Simulation summary

Q: What does MACE-MPA-0 (machine-learned potential) give for Nb<sub>2</sub>Se<sub>5</sub> (space group C2/m, no. 12) (remark: doubtful: it relaxed to a cell whose proportions differ from the given one's by over 8%; without LO-TO splitting)?
A: The highest-frequency Γ mode without LO–TO splitting is 249 cm^-1.

Q: What does DD-RSH-CAM give for BaGa2B2O7 (space group R32) (on the lattice of SrGa2B2O7)?
A: The theoretical band gap E<sub>g</sub> is 8.64 eV.